formula & space group & system & theory & remark & result \\
\hline
MoI₃ & #59 & substitutional selenium impurity at the iodine site (Se_I) (site 2 of 4), 1-in-24 replacement & MACE-MPA-0 (machine-learned potential) & doubtful: it includes the strain energy of another functional's geometry & energy of substitution -0.12 eV \\
Zn₂Ge₂Sb₃P & #5 & - & r2SCAN meta-GGA & - & bulk modulus B 59 GPa \\
Hf₄Ni₃Cu & #6 & - & HSE12s & - & density of states within about 0.4 eV of the Fermi energy 0.526 states/eV per atom \\
Sr₃ScRhO₆ & #167 & substitutional lanthanum impurity at the strontium site (La_Sr), 1-in-12 replacement & HLE16 & - & M_tot per cell 0.999 μ_B; highest spin moment of any atom 0.319 μ_B \\